Calculated properties

Within r2SCAN on r2SCAN+rVV10 geometries, a free-standing (111) slab of polar orthorhombic (Pca21) HfO2 with 6 cation layers (P ∥ c, 1×2 supercell of area 90 Å², 2 OH⁻/H⁺ adsorbate pairs on the +/− polar faces, 2 Al on Hf sites plus 1 V_O, dopants in the first cation layer at the − face) (remark: the same calculation in r2SCAN+rVV10 missed its lab check; includes a lasting rearrangement of the host) is found to have a segregation energy from the film's middle (negative if favorable) of -1.113 eV per Al.